DFT results

## slab model of the orthorhombic Pbcn ZrO2 (011) surface (free-standing, 3 cation layers), indices in the a, b, c = 5.0, 5.6, 5.2 Å setting, adsorbate-free
r2SCAN+rVV10 results
remark: not checked against measurements; the Pbcn crystal isn't quite a minimum; the film left that phase as it relaxed, and what it became depends on the search
excess stress per face along the cell's 5.03 Å edge (positive if tensile): -1.33 N/m
excess stress per face perpendicular to the cell's 5.03 Å edge (positive if tensile): -1.18 N/m
magnitude of the shear excess stress per face along the cell's 5.03 Å edge: 0.34 N/m